Computed values

Q: What does r²SCAN give for dissolved Mg in ZrC (space group Fm-3m) (rich limits set by the pure elements or spontaneous vacancies, ignoring other compounds) (remark: not checked against measurements)?
A: The equilibrium Ea for interstitial diffusion from the ground-state site, Zr-rich is 4.61 eV and the equilibrium Ea for interstitial diffusion from the ground-state site, C-rich is 5.76 eV.